Simulation summary

Q: What does rVV10 give for C<sub>6</sub>H<sub>18</sub>Si<sub>2</sub>Po (C2/c, monoclinic) (remark: without LO-TO splitting)?
A: The highest zone-center phonon frequency is 3034 cm⁻¹.

Task: estimate the HISS result for K5AgO2Se (P4/mmm) (remark: without LO-TO splitting).
Answer: highest zone-center phonon frequency 548 cm⁻¹

Q: What does SevenNet-l3i5 (machine-learned potential) give for ZrNb<sub>3</sub>Pt<sub>8</sub> (Immm, orthorhombic) (remark: without LO-TO splitting)?
A: The highest zone-center phonon frequency is 200 cm⁻¹.

Q: What does PET-OMat-S (machine-learned potential) give for Mn<sub>3</sub>Al<sub>4</sub> (I4/mmm, tetragonal) (remark: without LO-TO splitting)?
A: The highest zone-center phonon frequency is 399 cm⁻¹.

Q: What does PET-OMAD-S (machine-learned potential) give for Cu<sub>3</sub>AgGa<sub>5</sub> (I-4m2, tetragonal) (remark: without LO-TO splitting)?
A: The highest zone-center phonon frequency is 232 cm⁻¹.

Task: estimate the DFT (PBEsol) result for Ag<sub>8</sub>In<sub>3</sub>Sn (R3m, rhombohedral) (remark: without LO-TO splitting).
Answer: highest zone-center phonon frequency 248 cm⁻¹

Q: What does SevenNet-l3i5 (machine-learned potential) give for V<sub>6</sub>NiGe (Pm-3, cubic) (remark: without LO-TO splitting)?
A: The highest zone-center phonon frequency is 288 cm⁻¹.

Task: estimate the DFT (r2SCAN) result for AuH (P6<sub>3</sub>mc, hexagonal) (remark: doubtful; without LO-TO splitting).
Answer: highest zone-center phonon frequency 1027 cm⁻¹

Task: estimate the BEEF-vdW result for Rb<sub>2</sub>K<sub>2</sub>CdP<sub>2</sub> (R-3m, rhombohedral) (remark: without LO-TO splitting).
Answer: highest zone-center phonon frequency 315 cm⁻¹

Task: estimate the PET-OMat-S (machine-learned potential) result for In<sub>6</sub>N<sub>2</sub>P<sub>3</sub>As (Cm, monoclinic) (remark: without LO-TO splitting).
Answer: highest zone-center phonon frequency 442 cm⁻¹

Q: What does PET-OMat-S (machine-learned potential) give for PdSnS (Pca2<sub>1</sub>, orthorhombic) (remark: without LO-TO splitting)?
A: The highest zone-center phonon frequency is 294 cm⁻¹.

Q: What does SevenNet-0 (machine-learned potential) give for LaRu<sub>12</sub>B<sub>6</sub> (R-3m, rhombohedral) (remark: without LO-TO splitting)?
A: The highest zone-center phonon frequency is 545 cm⁻¹.

Q: What does PET-OMat-S+D3(BJ) (machine-learned potential) give for C<sub>2</sub>H<sub>8</sub>N<sub>4</sub>O<sub>3</sub> (P2<sub>1</sub>/c, monoclinic) (at a pressure of 1 GPa) (remark: without LO-TO splitting)?
A: The highest zone-center phonon frequency is 3442 cm⁻¹.

Q: What does PET-OMat-S (machine-learned potential) give for Ca<sub>2</sub>WTiO<sub>6</sub> (C2/m, monoclinic) (remark: without LO-TO splitting)?
A: The highest zone-center phonon frequency is 774 cm⁻¹.

Q: What does PET-OMat-S (machine-learned potential) give for Cr<sub>3</sub>Mg<sub>4</sub>Al<sub>4</sub> (Cm, monoclinic) (remark: without LO-TO splitting)?
A: The highest zone-center phonon frequency is 322 cm⁻¹.

Q: What does BLYP give for LiScRhSb (F-43m, cubic) (remark: without LO-TO splitting)?
A: The highest zone-center phonon frequency is 338 cm⁻¹.

Task: estimate the SevenNet-l3i5 (machine-learned potential) result for CuAlF<sub>4</sub> (P-43m, cubic) (remark: without LO-TO splitting).
Answer: highest zone-center phonon frequency 697 cm⁻¹

Task: estimate the DFT (r2SCAN) result for UCd2O5 (C2/c) (+3% biaxial strain in the (001) plane) (remark: without LO-TO splitting).
Answer: highest zone-center phonon frequency 705 cm⁻¹

Q: What does MACE-MPA-0 (machine-learned potential) give for Co<sub>3</sub>Ru<sub>2</sub>Cu<sub>2</sub> (C2/m, monoclinic) (remark: without LO-TO splitting)?
A: The highest zone-center phonon frequency is 242 cm⁻¹.

Q: What does DFT (PBEsol) give for SrCdYTaO<sub>6</sub> (F-43m, cubic) (remark: without LO-TO splitting)?
A: The highest zone-center phonon frequency is 886 cm⁻¹.

Q: What does EAM (force field) give for Zr3TaPt4Pd8 (I4/mmm) (remark: without LO-TO splitting)?
A: The highest zone-center phonon frequency is 204 cm⁻¹.

Q: What does DFT (r2SCAN) give for YCuF<sub>6</sub> (R-3m, rhombohedral) (remark: without LO-TO splitting)?
A: The highest zone-center phonon frequency is 607 cm⁻¹.

Task: estimate the PET-MAD-S 1.6 (machine-learned potential) result for MgCdZn<sub>2</sub>Te<sub>4</sub> (Amm2, orthorhombic) (remark: without LO-TO splitting).
Answer: highest zone-center phonon frequency 273 cm⁻¹

Q: What does HSE06+D3(BJ) give for C<sub>2</sub>N<sub>2</sub>O<sub>3</sub> (Pnma, orthorhombic) (remark: without LO-TO splitting)?
A: The highest zone-center phonon frequency is 2348 cm⁻¹.

Q: What does DFT (PBEsol) give for MoAl<sub>4</sub> (I4/m, tetragonal) (remark: without LO-TO splitting)?
A: The highest zone-center phonon frequency is 376 cm⁻¹.

Q: What does PET-MAD-S 1.6+D3(BJ) (machine-learned potential) give for Cs3KAg2P2 (Pm) (remark: without LO-TO splitting)?
A: The highest zone-center phonon frequency is 296 cm⁻¹.

Q: What does MACE-MPA-0 (machine-learned potential) give for YbCuIn<sub>2</sub> (Cmcm, orthorhombic) (remark: without LO-TO splitting)?
A: The highest zone-center phonon frequency is 160 cm⁻¹.

Task: estimate the DFT (r2SCAN) result for PbCr<sub>2</sub>O<sub>5</sub> (P2<sub>1</sub>/m, monoclinic) (remark: not the ground state; without LO-TO splitting).
Answer: highest zone-center phonon frequency 861 cm⁻¹

Q: What does MACE-MPA-0 (machine-learned potential) give for calcium sulphite (P2<sub>1</sub>/c, monoclinic) (remark: without LO-TO splitting)?
A: The highest zone-center phonon frequency is 898 cm⁻¹.

Task: estimate the PET-OMat-S (machine-learned potential) result for Fe5Pt4Co (P4/mmm) (remark: without LO-TO splitting).
Answer: highest zone-center phonon frequency 250 cm⁻¹

Q: What does MACE-MPA-0 (machine-learned potential) give for Sc<sub>2</sub>RePt<sub>3</sub>Si<sub>4</sub> (P-4m2, tetragonal) (remark: without LO-TO splitting)?
A: The highest zone-center phonon frequency is 417 cm⁻¹.

Task: estimate the optB88-vdW result for NbRuIr<sub>2</sub> (P4/mmm, tetragonal) (remark: without LO-TO splitting).
Answer: highest zone-center phonon frequency 182 cm⁻¹